crystal, system, functional, remark, "shift of the vacuum level from the unmodified surface, relative to the potential deep in the slab [eV]"
"surface-hydroxylated hexagonal La2O3(0001) with a rearranged, OH-bearing structure, after replacement of 2.5 × 10¹⁴ OH/cm² with Br", 1.20 nm² surface cell, r²SCAN+rVV10, "a rebuilt layer, which a real surface needn't reach", 1.45
"initially bare amorphous Al2O3, after adsorbing 7.2 HCl per nm²", 1.11 nm² cell, r²SCAN+rVV10, "a rebuilt layer, which a real surface needn't reach; one patch of a glass that a learned potential made", 2.02